When Ni$_2$Pd (space group No. 71) (+1.5% uniaxial strain along [001]) is calculated with DFT (PBE) (remark: doubtful), the mean strain normal to the load axis is -0.568 %.
We ran DFT (PBEsol) on CuPt$_2$Fe (space group No. 47) (-2% uniaxial strain along [010]) and found that its atomic volume is 13 Å³ per atom.
We ran DFT (PBE) on Cs$_2$HF (space group No. 166) and found that its lowest optical phonon frequency at Γ (imaginary shown as negative) is 36.77 cm-1.
When tetragonal TiBaO$_3$ (space group No. 99) (on the lattice of PbTiO3) is calculated with GW (G0W0 from PBE), the computed smallest direct gap is 4.092 eV. When unstrained TiBaO3 (tetragonal, P4mm) is measured, the smallest direct gap is 3.05 eV (single crystal, 298 K, from k^2 extrapolation, optical absorption edge).
When CdTe (space group P63/mmc) is calculated with r2SCAN meta-GGA, the N(E$_F$) is 0.172 states/eV per atom and the average v$_F$ is 3.707 10⁵ m/s.
When Ni$_3$PtSiGe$_3$ (space group No. 6) is calculated with SCAN (remark: doubtful: it includes the strain energy of another functional's geometry), the enthalpy of formation is -0.5 eV/atom.
When SnCdSiGeO$_7$ (space group No. 1) (-1.2% uniaxial strain along [010]) is calculated with r2SCAN meta-GGA, the computed smallest direct gap is 3.250 eV.
We ran DFT (PBEsol) on NiCoIrMo (space group No. 47) (+3% shear strain between [100] and [001]) and found that its density of states N(E) averaged over approximately E$_F$ ± 0.2 eV is 1.097 states/eV per atom, its average v$_F$ is 2.420 10⁵ m/s, its energy relative to the unstrained structure is 5.152 meV atom⁻¹ and its σ$_{shear}$ is 4.328 GPa.
When MoVC2 (space group R-3m) is calculated with DFT (PBE) (remark: doubtful: it includes the strain energy of another functional's geometry), the enthalpy of formation is -0.2 eV/atom.
We ran DFT-LDA on ZrAl$_2$SrO$_6$ (space group No. 155) and found that its computed bandgap is 3.5 eV.
When Sc2AlGa3N6 (space group P2/m) is calculated with rSCAN, the computed smallest direct gap is 1.837 eV.
When CuGdLaO$_4$ (space group No. 63) is calculated with HSE06 hybrid DFT, the magnetization M is 1.0 μB/atom.
We ran DFT (PBE) on NiCuLuGe$_2$ (space group No. 129) and found that its enthalpy of formation is -0.5 eV/atom.
When AlAg (space group No. 187) (-0.8% biaxial strain in the (0001) plane) is calculated with DFT-LDA, the lattice strain perpendicular to the (0001) planes is 0.657 %.
We ran DFT (PBEsol) on V3WO8 (space group Cmmm) and found that its enthalpy of formation is -2.4 eV/atom.
We ran DFT (PBEsol) on TiMgO$_3$ (space group No. 148) (on the lattice of MgSnO3) and found that its lowest optical phonon frequency at Γ (imaginary shown as negative) is 186.1 cm-1, its average ε$_∞$ is 4.781, its long-wavelength index of refraction (isotropic average) is 2.187 and its optical birefringence (extraordinary minus ordinary) is -0.327. Experimentally, unstrained TiMgO3 (geikielite (hexagonal), R-3) has a refractive index of 2.19 (mean index).
We ran DFT (PBEsol) on BAlP$_2$ (space group No. 156) (remark: doubtful: the gap is so narrow that the bands may be inverted) and found that its electron effective mass is 0.28 m_e.
When TiVSi$_2$ (space group No. 65) (+3% uniaxial strain along [001], other dimensions held) is calculated with DFT-LDA, the density of states N(E) averaged over approximately E$_F$ ± 0.2 eV is 0.665 states/eV per atom, the average v$_F$ is 3.172 10⁵ m/s, the energy relative to the unstrained structure is 9.442 meV atom⁻¹ and the uniaxial stress (+ tensile, − compressive) is 7.868 GPa.
When InAlSb2 (space group P-4m2) (+1% biaxial strain in the (110) plane) is calculated with DFT (PBE), the computed bandgap is 0.4 eV.
We ran DFT (PBEsol) on Co$_7$Ti$_4$Ge$_6$ (space group No. 229) (+2% uniaxial strain along [111]) and found that its energy relative to the unstrained structure is 4.608 meV atom⁻¹ and its uniaxial stress (+ tensile, − compressive) is 5.668 GPa.
When a 2D slab of Ge$_2$SbScSe$_5$ is calculated with WC, the computed smallest direct gap is 0.716 eV.
We ran DFT (PBEsol) on Ni$_5$PtPd$_2$ (space group No. 65) and found that its magnetization M is 0.6 μB/atom.
When ordered Ni$_2$Ge$_{1.5}$Si$_{1.5}$ (space group No. 187) is calculated with DFT (PBE), the density ρ is 6.309 g cm⁻³, the mean nearest-neighbour distance is 2.381 Å, the lattice parameter a is 3.770 Å, the lattice constant c is 11.48 Å and the ⟨d⟩ from the Ni site to its 8 NNs is 2.423 Å.
We ran HSE03 on LiVNbO4 (space group P4322) (remark: not the ground state) and found that its maximum spin magnetic moment on a single atom is 2.038 μ_B.